DFT results

| compound | space group | case | theory | remark | result |
|---|---|---|---|---|---|
| trigonal B$_2$NP | P3m1, no. 156 | +1% biaxial strain in the (10-10) plane | r2SCAN | - | lowest optical-branch frequency at the BZ center (negative for an imaginary mode) 289.9 cm^-1 |
| tetragonal AgCd$_2$InO$_4$ | I$\bar{4}$2m, no. 121 | on the lattice of AgZn2InO4 | r2SCAN | without LO-TO splitting | ω$_{max}$(Γ) 689 cm^-1 |